Simulation summary

When CaSnPb2 in P4/mmm is calculated with r2SCAN, the lattice constant a is 4.862 Å and the c-axis lattice parameter is 4.879 Å.
We ran PBEsol on PdNi3Si4 in Pm and found that its lattice constant a is 5.220 Å, its lattice parameter b is 3.380 Å and its c-axis lattice parameter is 5.674 Å.